Calculated properties

Ir3Rh3W2 (No. 187)
functional: r2SCAN
orbital-resolved DOS at E_F for W 5d (eV⁻¹ per W atom): 0.51
orbital-resolved DOS at E_F for Rh 4d (eV⁻¹ per Rh atom): 0.79
orbital-resolved DOS at E_F for Ir 5d (eV⁻¹ per Ir atom): 0.54

SmRuSi (P4/nmm)
functional: r2SCAN
orbital-resolved DOS at E_F for Sm 5d (eV⁻¹ per Sm atom): 1.00
orbital-resolved DOS at E_F for Ru 4d (eV⁻¹ per Ru atom): 0.59
orbital-resolved DOS at E_F for Si 3p (eV⁻¹ per Si atom): 0.34

PuTh2P3 (No. 71)
functional: r2SCAN
orbital-resolved DOS at E_F for Th 6d (eV⁻¹ per Th atom): 0.29
orbital-resolved DOS at E_F for Th 5f (eV⁻¹ per Th atom): 0.18
orbital-resolved DOS at E_F for Pu 6d (eV⁻¹ per Pu atom): 0.25
orbital-resolved DOS at E_F for Pu 5f (eV⁻¹ per Pu atom): 1.52
orbital-resolved DOS at E_F for P 3p (eV⁻¹ per P atom): 0.072

Ga2Pt2Ba (No. 70)
functional: r2SCAN
orbital-resolved DOS at E_F for Ba 5d (eV⁻¹ per Ba atom): 0.27
orbital-resolved DOS at E_F for Pt 5d (eV⁻¹ per Pt atom): 0.13
orbital-resolved DOS at E_F for Ga 4s (eV⁻¹ per Ga atom): 0.039
orbital-resolved DOS at E_F for Ga 4p (eV⁻¹ per Ga atom): 0.29

GaLa4NTe (No. 63)
functional: r2SCAN+rVV10
orbital-resolved DOS at E_F for La 5d (eV⁻¹ per La atom): 0.85
orbital-resolved DOS at E_F for La 4f (eV⁻¹ per La atom): 0.12
orbital-resolved DOS at E_F for Ga 4s (eV⁻¹ per Ga atom): 0.021
orbital-resolved DOS at E_F for Ga 4p (eV⁻¹ per Ga atom): 0.53
orbital-resolved DOS at E_F for N 2p (eV⁻¹ per N atom): 0.090
orbital-resolved DOS at E_F for Te 5s (eV⁻¹ per Te atom): 0.008

SnIn3Ag4Sr2 (No. 115)
functional: r2SCAN
orbital-resolved DOS at E_F for Sr 4d (eV⁻¹ per Sr atom): 0.52
orbital-resolved DOS at E_F for Ag 4d (eV⁻¹ per Ag atom): 0.061
orbital-resolved DOS at E_F for In 5s (eV⁻¹ per In atom): 0.061
orbital-resolved DOS at E_F for In 5p (eV⁻¹ per In atom): 0.68
orbital-resolved DOS at E_F for Sn 5s (eV⁻¹ per Sn atom): 0.069
orbital-resolved DOS at E_F for Sn 5p (eV⁻¹ per Sn atom): 0.38

ZnAgZr4 (No. 123)
functional: r2SCAN
orbital-resolved DOS at E_F for Zr 4d (eV⁻¹ per Zr atom): 0.86
orbital-resolved DOS at E_F for Ag 4d (eV⁻¹ per Ag atom): 0.044
orbital-resolved DOS at E_F for Zn 3d (eV⁻¹ per Zn atom): 0.016

Zn2Au3Mg2 (No. 65)
functional: r2SCAN
orbital-resolved DOS at E_F for Au 5d (eV⁻¹ per Au atom): 0.047
orbital-resolved DOS at E_F for Zn 3d (eV⁻¹ per Zn atom): 0.004

Pd2Ba3As2 (No. 71)
functional: r2SCAN+rVV10
orbital-resolved DOS at E_F for Ba 5d (eV⁻¹ per Ba atom): 0.25
orbital-resolved DOS at E_F for Pd 4d (eV⁻¹ per Pd atom): 0.29
orbital-resolved DOS at E_F for As 4s (eV⁻¹ per As atom): 0.005
orbital-resolved DOS at E_F for As 4p (eV⁻¹ per As atom): 0.30

La8SbP3Te4 (No. 166)
functional: r2SCAN+rVV10
orbital-resolved DOS at E_F for Te 5p (eV⁻¹ per Te atom): 0.070

AuSr4N (No. 88)
functional: r2SCAN
orbital-resolved DOS at E_F for Sr 4d (eV⁻¹ per Sr atom): 0.35
orbital-resolved DOS at E_F for Au 5d (eV⁻¹ per Au atom): 0.026
orbital-resolved DOS at E_F for N 2p (eV⁻¹ per N atom): 0.16

AlCuNiHf (No. 216)
functional: r2SCAN
orbital-resolved DOS at E_F for Hf 5d (eV⁻¹ per Hf atom): 0.60
orbital-resolved DOS at E_F for Ni 3d (eV⁻¹ per Ni atom): 0.42
orbital-resolved DOS at E_F for Cu 3d (eV⁻¹ per Cu atom): 0.14
orbital-resolved DOS at E_F for Al 3p (eV⁻¹ per Al atom): 0.25

Ir3Rh2La2B4 (No. 69)
functional: r2SCAN
orbital-resolved DOS at E_F for La 5d (eV⁻¹ per La atom): 0.45
orbital-resolved DOS at E_F for La 4f (eV⁻¹ per La atom): 0.090
orbital-resolved DOS at E_F for Rh 4d (eV⁻¹ per Rh atom): 0.24
orbital-resolved DOS at E_F for Ir 5d (eV⁻¹ per Ir atom): 0.21
orbital-resolved DOS at E_F for B 2p (eV⁻¹ per B atom): 0.13

Bi4Pd8S (No. 25)
functional: r2SCAN
orbital-resolved DOS at E_F for Pd 4d (eV⁻¹ per Pd atom): 0.36
orbital-resolved DOS at E_F for Bi 6s (eV⁻¹ per Bi atom): 0.058
orbital-resolved DOS at E_F for Bi 6p (eV⁻¹ per Bi atom): 0.47
orbital-resolved DOS at E_F for S 3p (eV⁻¹ per S atom): 0.86

Bi3AgPd4Ba2 (No. 115)
functional: r2SCAN+rVV10
orbital-resolved DOS at E_F for Ba 5d (eV⁻¹ per Ba atom): 0.46
orbital-resolved DOS at E_F for Pd 4d (eV⁻¹ per Pd atom): 0.33
orbital-resolved DOS at E_F for Ag 4d (eV⁻¹ per Ag atom): 0.046
orbital-resolved DOS at E_F for Bi 6s (eV⁻¹ per Bi atom): 0.030
orbital-resolved DOS at E_F for Bi 6p (eV⁻¹ per Bi atom): 0.63

Ta8Mo (I4/mmm)
functional: r2SCAN
orbital-resolved DOS at E_F for Ta 5d (eV⁻¹ per Ta atom): 0.96
orbital-resolved DOS at E_F for Mo 4d (eV⁻¹ per Mo atom): 0.76

Ga6Ru5 (No. 71)
functional: r2SCAN
orbital-resolved DOS at E_F for Ru 4d (eV⁻¹ per Ru atom): 1.16
orbital-resolved DOS at E_F for Ga 4s (eV⁻¹ per Ga atom): 0.013
orbital-resolved DOS at E_F for Ga 4p (eV⁻¹ per Ga atom): 0.15

GaPd3As (No. 26)
functional: r2SCAN
orbital-resolved DOS at E_F for Pd 4d (eV⁻¹ per Pd atom): 0.26
orbital-resolved DOS at E_F for Ga 4s (eV⁻¹ per Ga atom): 0.067
orbital-resolved DOS at E_F for Ga 4p (eV⁻¹ per Ga atom): 0.26
orbital-resolved DOS at E_F for As 4s (eV⁻¹ per As atom): 0.053
orbital-resolved DOS at E_F for As 4p (eV⁻¹ per As atom): 0.54

Sn2InZnBa (No. 119)
functional: r2SCAN
orbital-resolved DOS at E_F for Ba 5d (eV⁻¹ per Ba atom): 0.22
orbital-resolved DOS at E_F for Zn 3d (eV⁻¹ per Zn atom): 0.004
orbital-resolved DOS at E_F for In 5s (eV⁻¹ per In atom): 0.090
orbital-resolved DOS at E_F for In 5p (eV⁻¹ per In atom): 0.22
orbital-resolved DOS at E_F for Sn 5s (eV⁻¹ per Sn atom): 0.047
orbital-resolved DOS at E_F for Sn 5p (eV⁻¹ per Sn atom): 0.18

In2Pt3PdLa2 (No. 156)
functional: r2SCAN
orbital-resolved DOS at E_F for La 5d (eV⁻¹ per La atom): 0.52
orbital-resolved DOS at E_F for La 4f (eV⁻¹ per La atom): 0.071
orbital-resolved DOS at E_F for Pd 4d (eV⁻¹ per Pd atom): 0.14
orbital-resolved DOS at E_F for Pt 5d (eV⁻¹ per Pt atom): 0.17
orbital-resolved DOS at E_F for In 5s (eV⁻¹ per In atom): 0.052
orbital-resolved DOS at E_F for In 5p (eV⁻¹ per In atom): 0.62

Ti2UNa2Te6 (No. 12)
functional: r2SCAN+rVV10
orbital-resolved DOS at E_F for U 6d (eV⁻¹ per U atom): 0.11
orbital-resolved DOS at E_F for U 5f (eV⁻¹ per U atom): 0.55
orbital-resolved DOS at E_F for Ti 3d (eV⁻¹ per Ti atom): 1.10
orbital-resolved DOS at E_F for Te 5s (eV⁻¹ per Te atom): 0.003
orbital-resolved DOS at E_F for Te 5p (eV⁻¹ per Te atom): 0.072

In2Pa2S5 (Cmce)
functional: r2SCAN+rVV10
orbital-resolved DOS at E_F for In 5s (eV⁻¹ per In atom): 0.003
orbital-resolved DOS at E_F for In 5p (eV⁻¹ per In atom): 0.042
orbital-resolved DOS at E_F for Pa 6d (eV⁻¹ per Pa atom): 0.069
orbital-resolved DOS at E_F for Pa 5f (eV⁻¹ per Pa atom): 0.74
orbital-resolved DOS at E_F for S 3p (eV⁻¹ per S atom): 0.014

Ag5Cl8 (No. 12)
functional: r2SCAN+rVV10
orbital-resolved DOS at E_F for Ag 4d (eV⁻¹ per Ag atom): 0.47
orbital-resolved DOS at E_F for Cl 3p (eV⁻¹ per Cl atom): 0.40

SnPd2La2 (No. 71)
functional: r2SCAN
orbital-resolved DOS at E_F for La 5d (eV⁻¹ per La atom): 0.37
orbital-resolved DOS at E_F for La 4f (eV⁻¹ per La atom): 0.054
orbital-resolved DOS at E_F for Pd 4d (eV⁻¹ per Pd atom): 0.099
orbital-resolved DOS at E_F for Sn 5s (eV⁻¹ per Sn atom): 0.025
orbital-resolved DOS at E_F for Sn 5p (eV⁻¹ per Sn atom): 0.26